Simulation summary

formula; symmetry; method; formation energy per atom [eV/atom]
YIrSi; P213; r2SCAN; -1.08
In5Bi2Te; I4/mcm, no. 140; r2SCAN+rVV10; -0.05
LaAsP4; P21/m; r2SCAN; -0.67
Zr15SnO32; P1, no. 1; r2SCAN0; -3.68